DFT results

With SevenNet-l3i5 (machine-learned potential), we obtain for B12Th (No. 225) a wavenumber of the lowest-lying optical phonon at the Brillouin zone centre (negative if imaginary) of 157.4 cm-1.

With PBE, we obtain for zinc-blende InP (No. 216) (-3% uniaxial strain along [110], other dimensions held) a wavenumber of the lowest-lying optical phonon at the Brillouin zone centre (negative if imaginary) of 291.3 cm-1.

With PET-OMAD-S+D3(BJ) (machine-learned potential), we obtain for Se (No. 152) a wavenumber of the lowest-lying optical phonon at the Brillouin zone centre (negative if imaginary) of 123.9 cm-1.

With r²SCAN, we obtain for BiCs2F6Rb (No. 225) a wavenumber of the lowest-lying optical phonon at the Brillouin zone centre (negative if imaginary) of -79.69 cm-1.

Calculations on AlO3Y (No. 140) with PBE yield a wavenumber of the lowest-lying optical phonon at the Brillouin zone centre (negative if imaginary) of -180.7 cm-1.

Calculations on HfNiPb (F-43m) with PET-OMat-S (machine-learned potential) yield a wavenumber of the lowest-lying optical phonon at the Brillouin zone centre (negative if imaginary) of 136.5 cm-1.

With PBEsol, we obtain for GePt2SiTi2 (No. 115) (-0.75% biaxial strain in the (001) plane) a wavenumber of the lowest-lying optical phonon at the Brillouin zone centre (negative if imaginary) of 113.6 cm-1.

Calculations on Hf2Si3C3Sn2 (R3m) with MACE-MPA-0 (machine-learned potential) yield a wavenumber of the lowest-lying optical phonon at the Brillouin zone centre (negative if imaginary) of -48.71 cm-1.

With PET-MAD-S 1.6 (machine-learned potential), we obtain for Ge4Si3Zr (No. 156) a wavenumber of the lowest-lying optical phonon at the Brillouin zone centre (negative if imaginary) of -38.65 cm-1.

Calculations on FeMoNi (No. 156) with EAM (force field) yield a wavenumber of the lowest-lying optical phonon at the Brillouin zone centre (negative if imaginary) of 68.72 cm-1.

Calculations on CoSc2SnO6 (P-6m2) with MACE-MPA-0 (machine-learned potential) yield a wavenumber of the lowest-lying optical phonon at the Brillouin zone centre (negative if imaginary) of 75.16 cm-1.

Calculations on trigonal F6GeK2 (on the lattice of K2IrF6) with PBEsol yield a wavenumber of the lowest-lying optical phonon at the Brillouin zone centre (negative if imaginary) of 43.02 cm-1.